Ni2AgAl3 in P4/mmm by LDA → volume 12.7 Å³ per atom
Sc3C2 in P-3m1 by r2SCAN+SOC → volume 16.7 Å³ per atom